{"formula": "A-type lanthanum(III) oxide", "case": "Ni_La, charge -2, spin 1/2, about C1 symmetry, nucleus: La with 7 O at 2.33 to 2.98 Å, 3.51 Å from the atom with the most spin, mean of 2 alike", "xc": "HSE06", "remark": "hardly checked against measurements for such a metal; the isotropic part lacks core polarization", "isotropic ¹³⁹La hyperfine coupling a [MHz]": -6.48, "axial ¹³⁹La hyperfine coupling b (A∥ = a + 2b) [MHz]": 0.52}